Simulation summary

Q: What does DD-RSH-CAM give for K3Cd2F7 (I4/mmm, no. 139) (same cell size and shape as K3Zn2F7)?
A: The theoretical minimum direct energy gap is 11.01 eV and the median optical excitation energy is 22.36 eV.

Task: estimate the PET-OMat-S (machine-learned potential) result for Pd3Cu3Ga2 (Pmmm, no. 47) (remark: without LO-TO splitting).
Answer: highest optical phonon frequency at Γ 219 1/cm

Task: estimate the SevenNet-0 (machine-learned potential) result for Ca2CeIr (Cmcm, no. 63).
Answer: frequency of the lowest Γ-point optical mode (negative values denote imaginary frequencies) 41.08 1/cm

Q: What does DFT-PBEsol give for Cr2VNb2N5 (P-1, no. 2) (chemically ordered, P-1) (remark: doubtful: the cells may be in different spin or electronic states, so their differences needn't come from the stated change)?
A: The net magnetization is 0.28 Bohr magnetons per atom.